Simulation summary

Formula; Space group; Method; Remark; Magnetization M [Bohr magnetons per atom]
BaAl₂Te₂Se₂; #66; DFT-r2SCAN; -; 0.00
Zn3Ta2O8; C2/c; DFT-r2SCAN; -; 0.00
AuGaSe₂; #9; r²SCAN+rVV10; -; 0.00
YMoO₃; #62; DFT-HSE06; -; 0.00
Ba₂Zr₇O₁₆; #148; DFT-r2SCAN; -; 0.00
Al₂CTe; #122; r²SCAN+rVV10; -; 0.00
Ti₆PtZn; #200; DFT-r2SCAN; -; 0.00
Cu₃Ru₄O₁₂; #204; DFT-r2SCAN; -; 0.37
CdCl₂; #166; rev-vdW-DF2; -; 0.00
Tl₂MoF₅; #15; r²SCAN+U; -; 0.00
Hf₂Co₇; #69; DFT-r2SCAN; -; 1.08
Zn₃BeSe₄; #121; r²SCAN+rVV10; -; 0.00
BaMnSnS4; Fdd2; r²SCAN+rVV10; -; 0.00
beta-NiH; -; DFT-r2SCAN; -; 0.00
Ni₅B₃; #140; DFT-r2SCAN; -; 0.00
Ba₂SrO₃; #164; r²SCAN+rVV10; -; 0.00
Rb2LiSb; Cmcm; r²SCAN+rVV10; -; 0.00
MnUO₄; #74; r²SCAN+U; -; 0.83
ordered ZnSe₀.₅S₀.₅; #115; HSE06+D3; -; 0.00
Sm₄Co₃Ga₁₆; #123; DFT-r2SCAN; 4f moments left out; 0.00
Cs2VSe3; Cmcm; DFT-r2SCAN; the magnetic order is undecided; 0.17
SrCd(CO₃)₂; #148; DFT-r2SCAN; -; 0.00
CaCo2Ga3; Cmcm; DFT-r2SCAN; -; 0.00
TiNiSb; F-43m; DFT-r2SCAN; -; 0.00